DFT results

formula; space group; case; functional; remark; result
bixbyite In2O3; Ia-3; Y on In's site, C2-symmetric In site, neutral; r²SCAN; -; "smallest eigenvalue of the on-site force-constant matrix of Y 14.2 eV/Å²; middle eigenvalue of the on-site force-constant matrix of Y 17.2 eV/Å²; on-site spring constant k_max of yttrium in the direction of greatest stiffness 19.0 eV/Å²"
CH3N(C)CH2CNCH2(a) → CH3N(C)CH2CNCH(a) + H(a) on the Ni(111) facet; -; -; optB88-vdW//rev-vdW-DF2; the same calculation in rev-vdW-DF2 missed its lab check; forward activation barrier from the adsorbed reactant 0.62 eV
a-InGaZnO4; -; "O atom (bonded to 1 In, 1 Ga and 1 Zn; 2.53 Å from the defect) at interstitial H (charge -1; as a hydroxyl; nearest metals Ga at 2.4 Å, Ga at 2.4 Å, Zn at 2.6 Å, Zn at 3.1 Å and Zn at 3.1 Å)"; LAK on r²SCAN geometries; "such values missed their lab check; a learned potential made the glass; metals trap two of the electrons, and in HSE06 such forms are almost never as stable as charge +1; includes a lasting rearrangement of the glass"; ¹⁷O quadrupole coupling constant (C_Q) 4.77 MHz
gas-phase dissociative ionization e⁻ + Ir(dmae) → Ir⁺ + dmae + 2 e⁻; -; dmae: 2-dimethylaminoethoxo; ωB97M-V//ωB97X-D3(BJ); "not checked against measurements; a ground state's spin is unsure"; minimum energy thermochemically required for the reaction at 0 K 12.21 eV
Al; Fm-3m; W on Al's site at the coherent twin boundary on (111); r²SCAN (VASP); -; "tungsten Bader net charge at the nearest site to the fault plane -3.7 e; minimum W–Al separation for the site nearest the fault plane 2.768 angstrom; off-center displacement of W at the site closest to the fault plane 0.00 angstrom; Bader charge on W in the bulk-like region far from the fault -3.9 e; smallest tungsten–aluminum separation well away from the fault 2.768 angstrom; off-center displacement of W far from the fault 0.00 angstrom"
the gas-phase reaction CuCl(NMe3) → CuCl + NMe3; -; -; a collision-limit estimate on ωB97M(2)//PBE0-D3(BJ); not checked against measurements; "upper-limit estimate of log10(k_∞ / s⁻¹) at T = 200 °C -4.6; upper-limit estimate of log10(k_∞ / s⁻¹) at T = 300 °C -0.7; upper-limit estimate of log10(k_∞ / s⁻¹) at T = 400 °C 2.0"
Pt(001)/P4mm-BaTiO3(001)/Pt(001) junction in short circuit; -; 13 cation planes thick, ending in TiO2, fcc Pt strained to fit the film, abrupt single-domain model; TASK on r²SCAN+rVV10 geometries; "not checked against measurements; carriers spilled into the film in r2SCAN+rVV10, so barriers and fields reflect a pinned band edge, not the interface"; out-of-plane electric field E_film (negative if opposed to the polarization P) -2.7 MV/cm
WC; P-6m2; unsupported 0.44-nm-thick nanosheet with (11-20) faces, made, 3 ML, T = 300 K, I ∥ [0001]; r²SCAN; "not checked against measurements; magnetic here, unlike the bulk, perhaps spuriously; functionals differ widely on its moments; another spin state competes"; "ballistic electrical conductance per unit transverse length 6.04 G₀/nm; G_ballistic/A 1.07 ×10¹⁵ S/m²; per-area ballistic conductance ratio (G/A)/(G/A)_bulk 4.84; relative conductivity σ/σ_bulk (constant-τ approximation, same τ for both) 4.13; relative contribution of the majority spin channel to the total ballistic conductance 55 %"
(0001) LaF3; -; top La atom (originally bonded to 9 F) carrying 1 H (the surface has 1 F fewer), 1.33 nm² surface cell; r²SCAN+rVV10; -; "atomic charge of La from Bader analysis 2.33 e; Δz of the La atom (positive outward) -0.01 angstrom; d_min(La–surface) 2.37 angstrom; number of bonds still linking the La atom to the surface 8"
gas-phase reaction PF5 → PF4 + F; -; -; PBE0-D3(BJ); -; "ΔH_diss(298 K) of the bond 521.6 kJ/mol; reaction entropy at a temperature of 298 K and a pressure of 1 bar 159 J/(mol K)"
otherwise H-covered 4H-SiC(000-1) with bilayer steps; -; "reaction SiH2(g) → SiH2* (addition to dangling bonds; the Si atom bridges the two sites) at two neighbouring atoms of a step's edge (bare Si and bare Si), 2.62 nm² cell"; rev-vdW-DF2//r²SCAN+rVV10; "not checked against measurements; a structure isn't fully relaxed; its electronic state is in doubt"; reaction energy ΔE, separated reactants → product -4.13 eV
amorphous phase of In-Ga-Zn-O with 1:3:2 cation stoichiometry; -; "O atom (bonded to 1 In, 1 Ga and 3 Zn; 3.83 Å from the defect) at interstitial H (charge -1; as a hydroxyl; nearest metals Zn at 2.6 Å, Ga at 2.6 Å, Ga at 2.7 Å, In at 3.3 Å and In at 3.3 Å)"; LAK on r²SCAN geometries; "such values missed their lab check; a learned potential made the glass; metals trap two of the electrons, and in HSE06 such forms are almost never as stable as charge +1"; ¹⁷O quadrupole coupling constant (C_Q) 1.88 MHz
antiparallel bilayer of MoS2 in AbA BaB stacking; -; sites labeled bottom to top, uppercase for anions and lowercase for cations; r²SCAN+rVV10; not checked against measurements; calculated E_g 1.34 eV
aqueous cleavage of the Si-Si bond of SiF-Si at a corner of a ten-atom cage cut from silicon and capped with H, as on a (111) face (a cluster model of silicon) by F⁻; -; 3 added explicit waters, c(etchant) = 1 mol/L, along the associative path; ωB97M-V/C-PCM//B3LYP-D4; "this method missed its lab check; rough, as its top isn't a saddle; B3LYP-D4 and ωB97M-V disagree, so the saddle may be misplaced"; "Gibbs energy of activation at 25 °C taken as the largest increase from the reactants or any preceding minimum 66.4 kJ/mol; log10 of the reaction rate per bond in 1/s from the Eyring equation at 25 °C with 1 M etchant 1.2"
H in-diffusion at Al/Rh-terminated RhAl(110); -; 1.3 × 10¹⁴ H atoms/cm², migration from the most favorable site no deeper than 2.15 Å to the most favorable one 2.15–4.3 Å deep; RPBE on rescaled rev-vdW-DF2 geometries; not checked against measurements; overall classical barrier height (ZPE excluded) 0.57 eV
MFM capacitor of tetragonal (P4mm) BaTiO3 (001) with its Rh-terminated RhAl(001) top and bottom electrodes shorted; -; 16 cation planes thick, ending in TiO2 below and BaO above, CsCl-type RhAl strained to fit the film, abrupt single-domain model, polarized toward the top interface; r²SCAN+rVV10; "the same calculation in HSE06 missed its lab check; the electrode is strained by up to 5.7%"; "φ_Bn at the interface where P points from the electrode into the film 0.32 eV; conduction-band offset from the electrode Fermi level (P toward the interface) 0.47 eV; hole Schottky barrier height with polarization pointing away from the interface 1.91 eV; Φ_p (P pointing toward the interface) 1.76 eV"
Ir (fcc) sigma-7 (321)[-111] symmetric tilt grain boundary with F solute; -; one solute per 0.83 nm² of boundary area; r²SCAN; not checked against measurements; solute energy at the most stable free-surface site on either side of the fracture, relative to substitutional solution in bulk Ir (negative = segregates) -4.94 eV
Sn at the Mo(110)/TiN(111) coincidence interface with Ti-terminated TiN; -; solute coverage 1 atom per 0.98 nm², 14:13 coincidence cell, 0.8° rotation, TiN strained 0.2% and -2.7%; PBEsol; "the same calculation in r2SCAN missed its lab check; an idealized interface, with no sites tried inside the TiN"; Rice-Wang embrittlement energy per solute atom, signed negative for embrittlers and positive for cohesion enhancers, solute ending up on the Mo fracture surface -1.60 eV
amorphous phase of In-Ga-Zn-O with 4:1:1 cation stoichiometry; -; "In atom (with a share of the trapped electrons; neighbours O at 2.11, 2.15, 2.17 and 2.31 Å; nearest metal In at 2.97 Å; 2.84 Å from the defect) at interstitial H (charge -1; as a hydroxyl; nearest metals In at 2.4 Å, Zn at 2.6 Å, In at 2.8 Å, In at 2.8 Å and In at 3.1 Å)"; r²SCAN; "a learned potential made the glass; metals trap two of the electrons, and in HSE06 such forms are almost never as stable as charge +1; includes a lasting rearrangement of the glass"; Δn_s in the atomic sphere relative to the same atom without the defect 0.07
Mo(110), with half a layer of O in threefold hollows (2×1), after adsorbing 14.3 Cl per nm²; -; reaction HCl(g) → Cl(surface) + 1/2 H2(g), 1.12 nm² cell; r²SCAN+rVV10; "this method missed its lab check; a rebuilt layer, which a real surface needn't reach"; average reaction energy from zero to this coverage -0.65 eV
P42/nmc-phase Hf0.25Zr0.75O2 with 1.56% O-site vacancies left uncompensated; -; 0 GPa, Zr24Hf8O63 quasirandom supercell, single configuration; HSE06; not checked against measurements; "min(a_pc, b_pc, c_pc) 5.068 angstrom; intermediate pseudocubic lattice parameter 5.068 angstrom; longest edge of the pseudocubic cell 5.192 angstrom"
amorphous phase of In-Ga-Zn-O with 1:1:4 cation stoichiometry; -; Zn atom (bonded to 4 O at 1.92 to 2.07 Å), undefected host, quenched structure no. 4; LAK on r²SCAN geometries; "such values missed their lab check; a learned potential made the glass; the sign means little, as η is near 1"; nuclear quadrupole coupling constant C_Q of ⁶⁷Zn -20.2 MHz
clean Si(001)-2×1; -; "band of the As-H stretch of AsH2 bonded to Si (the lower in wavenumber of 2 such; one mode per cell) at the reacting site after the step AsH3(g) → AsH2* + H* (at the two atoms of one dimer (bare Si and bare Ge)), 2.4 nm² cell"; r²SCAN+rVV10; the product may have lower forms; "harmonic normal-mode frequency 2110 1/cm; anharmonicity-corrected wavenumber (Morse model) 2025 1/cm; ν̃_harm with H replaced by ²H 1502 1/cm"
theta-Al2O3; C2/m; As_i diffusion, path: the lowest for long-range travel along one line, charge -1; HSE06; not checked against measurements; migration barrier E_m 0.28 eV
SiH(NMe2)3 adsorbed on amorphous SiO2 with 4.1 Si-CH3 per nm²; -; coverage 0.69 per nm², intact; r²SCAN+rVV10; one small patch, and a learned potential made the glass; "net charge of the adsorbed species by Bader partitioning 0.01 e; vacuum level shift ΔE_vac due to adsorption 0.07 eV"
amorphous phase of In-Ga-Zn-O with 1:4:1 cation stoichiometry; -; In atom (bonded to 5 O at 2.08 to 2.20 Å), undefected host, quenched structure no. 2; r²SCAN with semicore states; "such values missed their lab check, which had only other elements; a learned potential made the glass"; ¹¹⁵In NQCC (C_Q) 105 MHz
the reaction CFO* → CO* + F* on Rh(211); -; -; r²SCAN+rVV10//rev-vdW-DF2; "the same calculation in rev-vdW-DF2 missed its lab check; the saddle is mainly another motion than the bond's breaking; the slab's lower magnetic state isn't used"; forward activation barrier from the adsorbed reactant 0.43 eV
gaseous Si2Me6⁺; -; doublet, cation of: hexamethyldisilane; ωB97X-D3(BJ); -; zero-point energy correction 6.065 eV
amorphous In-Ga-Zn oxide (In:Ga:Zn = 2:1:1); -; "O atom (bonded to 2 In and 2 Zn; 2.43 Å from the defect) at an O vacancy holding two H (charge 0; as two H on metals; the missing O was bonded to 2 In and 2 Zn; nearest metals Zn at 2.0 Å, In at 2.1 Å, In at 2.2 Å, Zn at 2.5 Å and Zn at 3.4 Å)"; r²SCAN; "not checked against measurements; a learned potential made the glass; with the core hole its sign may differ"; "initial-state ΔBE(O 1s) vs. the O mean in the defect-free film 0.61 eV; initial-state oxygen 1s core-electron binding energy minus that of the same atom without the defect 0.33 eV"
amorphous phase of In-Ga-Zn-O with 5:1:3 cation stoichiometry; -; "Zn atom (bonded to 5 O; 3.96 Å from the defect) at an O vacancy (charge +2; the missing O was bonded to 2 In and 2 Zn; nearest metals Zn at 2.3 Å, In at 2.6 Å, Zn at 2.8 Å, In at 2.8 Å and Ga at 3.1 Å)"; HSE06 on r²SCAN geometries; "such values missed their lab check; a learned potential made the glass; includes a lasting rearrangement of the glass"; nuclear quadrupole coupling constant C_Q of ⁶⁷Zn -19.8 MHz
[Ni(C2H6O7P2)(H2O)4] = [Ni(C2H5O7P2)(H2O)4]⁻ + H⁺ in aqueous solution; -; ligand, in any protonation state: 1-hydroxyethane-1,1-diphosphonate; ωB97M-V/C-PCM//B3LYP-D4 with no outer waters and a literature proton hydration energy; the same calculation in ωB97M-V/SMD missed its lab check; −log K_a at 25 °C 7.4
diamond (C); -; substitutional Os atom (Os_C), lowest formation energy configuration for each q; DD-r²SCAN; -; "trace of the relaxation volume tensor for q = +1, E_F at the VBM 13.8 Å³; relaxation volume in charge state +1 with the Fermi level at the conduction band minimum 14.7 Å³; min. slope of formation energy vs. (001) biaxial tensile strain across orientational variants of the defect, q = +1, E_F = VBM -750 meV/%; (dE_f/dε_∥)_max over orientations, (001) biaxial strain, tension positive, q = +1, E_F = E_VBM -671 meV/%; dE_f/dε for uniaxial stress ∥ [110] (ε > 0 in tension, q = +1, E_F = E_VBM, min. over orientations) -371 meV/%; max. dE_f/dε over orientations (uniaxial stress ∥ [110], tensile ε > 0, q = +1, E_F = E_VBM) -332 meV/%"